{"formula": "amorphous InGaZnO4", "case": "Ga atom (neighbours O at 1.86, 1.86, 1.89 and 2.19 Å; H at 1.74 Å; nearest metal Zn at 3.03 Å; 1.74 Å from the defect) at an O vacancy holding one H (charge 0; as H on metal; the missing O was bonded to 2 In and 1 Zn; nearest metals In at 2.0 Å, In at 2.0 Å, Zn at 2.2 Å, Ga at 2.9 Å and Ga at 3.0 Å)", "xc": "DFT-r2SCAN", "remark": "not checked against measurements; a learned potential made the glass; it may ionize in a larger cell; this method's Ga and In couplings were 30 to 70% too small in two measured radicals; the isotropic part lacks core polarization; this form is never the stable one in HSE06", "isotropic ⁶⁹Ga hyperfine coupling [MHz]": 66.2, "principal ⁶⁹Ga hyperfine value (smallest in size) [MHz]": 58.0, "principal ⁶⁹Ga hyperfine value (middle in size) [MHz]": 58.4, "principal ⁶⁹Ga hyperfine value (largest in size) [MHz]": 82.3}
{"formula": "amorphous gallium zinc oxide with an atomic Ga:Zn ratio of 1:2", "case": "Ga atom (neighbours O at 1.82, 1.82 and 1.88 Å; H at 1.58 Å; nearest metal Zn at 3.07 Å; 1.58 Å from the defect) at an O vacancy holding one H (charge 0; as H on metal; the missing O was bonded to 2 Ga and 1 Zn; nearest metals Ga at 1.7 Å, Ga at 2.0 Å, Zn at 2.1 Å, Zn at 2.5 Å and Zn at 3.4 Å)", "xc": "LAK on r²SCAN geometries", "remark": "not checked against measurements; a learned potential made the glass; the isotropic part lacks core polarization; this form is never the stable one in HSE06", "isotropic ⁶⁹Ga hyperfine coupling [MHz]": 294, "principal ⁶⁹Ga hyperfine value (smallest in size) [MHz]": 278, "principal ⁶⁹Ga hyperfine value (middle in size) [MHz]": 279, "principal ⁶⁹Ga hyperfine value (largest in size) [MHz]": 324}
{"formula": "amorphous indium gallium oxide with an atomic In:Ga ratio of 1:2", "case": "Ga atom (neighbours O at 1.82, 1.88 and 1.98 Å; H at 2.13 Å; nearest metal Ga at 3.06 Å; 1.82 Å from the defect) with the most spin in its sphere at an O vacancy holding one H (charge 0; as H on metal; the missing O was bonded to 1 In and 2 Ga; nearest metals Ga at 1.8 Å, Ga at 1.9 Å, In at 2.5 Å, In at 3.3 Å and Ga at 3.4 Å)", "xc": "HSE06 on r²SCAN geometries", "remark": "not checked against measurements; a learned potential made the glass; this method's Ga and In couplings were 30 to 70% too small in two measured radicals; the isotropic part lacks core polarization; this form is never the stable one in HSE06", "isotropic ⁶⁹Ga hyperfine coupling [MHz]": 2284, "principal ⁶⁹Ga hyperfine value (smallest in size) [MHz]": 2223, "principal ⁶⁹Ga hyperfine value (middle in size) [MHz]": 2224, "principal ⁶⁹Ga hyperfine value (largest in size) [MHz]": 2405}